Computed values

With r2SCAN on HSE06 geometries, we obtain for the Mn-F pair (Mn_Ga–F_N) in wurtzite gallium(III) nitride in P6₃mc, #186 (charge -1, spin 5/2, about C1 symmetry, nucleus: F with 2 Ga at 1.88 to 2.13 Å and 1 Mn at 2.09 Å, part of the defect, 2.09 Å from the atom with the most spin) an integrated spin magnetization in the atom's Voronoi volume of 0.063 electrons.

With HSE06, we obtain for the Mg-Al pair (Mg_Ti–Al_Ti) in rutile titania in P4₂/mnm, #136 (charge 0, spin 1/2, about C1 symmetry, nucleus: O with 1 O at 1.33 Å, 1 Al at 2.04 Å and 1 Ti at 2.23 Å, with the most spin) (remark: a lower, rearranged state exists) a smallest-magnitude principal value of the ¹⁷O hyperfine tensor of 38.6 MHz, a ¹⁷O A-tensor eigenvalue of intermediate magnitude of 42.1 MHz, a ¹⁷O A-tensor eigenvalue of largest magnitude of -215 MHz and a core-polarisation term of the isotropic ¹⁷O HFCC of 70.4 MHz.

With TASK on r2SCAN geometries, we obtain for SiC (polytype 4H, P63mc) with 7.6×10²⁰ cm⁻³ of Cd impurities at 1.56% occupancy of the C sublattice (periodic array of neutral dopants, site beside 4 Si (hexagonal), at the undoped r2SCAN lattice, site symmetry 3m, no spin-orbit coupling) (remark: not checked against measurements) a proportion of the CBM wavefunction residing on Cd of 3.8 % and an energy of the minority-spin conduction band edge relative to the majority-spin edge of 0.045 eV.

With harmonic transition-state theory on r2SCAN+rVV10//rev-vdW-DF2, we obtain for SiH₂Cl₂(ads) → SiH₂Cl(ads) + Cl(ads) on tetragonal WSi₂(112) (Si termination, Cl precoverage 8.0 nm⁻²) (1.24 nm² cell) (remark: the same calculation in rev-vdW-DF2 missed its lab check on clean surfaces' barriers; the layer has a lower arrangement that the search missed; the barrier may be too high, as the path starts above the reactants' lowest state; the surface itself rearranges; counts from the reactant's rearranged layer; the top may be too high, as its layer is in a higher form than the reactant's; may include a further rebuilding of the surface) a log10(sr) at 300 °C, with sr the reactive sticking coefficient without blocking by the layer of -22.0.

Calculations on a Cl atom (bonded to Mo; accepting 2 H bonds from N; one of 2 alike) of intact adsorbed MoO2Cl2 on AlN(10-10), with one F on each top Al and one H on each top N (coverage 1.08 per nm²) with PBEsol ΔSCF on r2SCAN+rVV10 geometries (remark: its lab check passed, but had no case like this) yield a Cl 2p3/2 binding energy (referenced to the vacuum level of the adsorbate-free surface, calibrated to one measured line) of 204.77 eV.

With HSE06-D3(BJ) on r2SCAN+rVV10 geometries, we obtain for one fluorine atom on free-standing monolayer hexagonal BN with a six-atom pore (one missing hexagon) (where it lands) a net spin magnetisation of 1 μB and a computed Γ-point band gap (66-atom sheet supercell) of 0.46 eV.

Calculations on the etch step CH3F(g) → CH3 (on 2 Cu) + F (on 2 Cu) (CH3F breaking its C-F bond) on clean Cu(110) slab (1.08 nm² cell) with r2SCAN+rVV10 (remark: its electronic state is in doubt) yield a r(F-C) at the TS, bond broken of 2.01 Å and an ω_imag at the TS, lower bound on its absolute value of 423 1/cm.

Calculations on a free-standing 1.13 nm thick (112) film of NbAs in I41md (10 atomic layers, unlike faces with the top one Nb-terminated, with 3.2 F atoms/nm² adsorbed in an ordered layer on the top face, 300 K, current along [1-10], by projection on atomic spheres) with r2SCAN (remark: magnetic here, unlike the bulk, perhaps spuriously; functionals differ widely on its moments; very sensitive to the Fermi level) yield a ballistic conductance fraction on the F adatoms of 0.8 %, a fraction of the ballistic conductance carried by layer 1 from the top (Nb) of 34.6 %, a fraction of the ballistic conductance carried by layer 2 from the top (As) of 4.7 %, a fraction of the ballistic conductance carried by layer 3 from the top (Nb) of 9.9 %, a fraction of the ballistic conductance carried by layer 4 from the top (As) of 1.0 % and a fraction of the ballistic conductance carried by layer 5 from the top (Nb) of 8.5 %.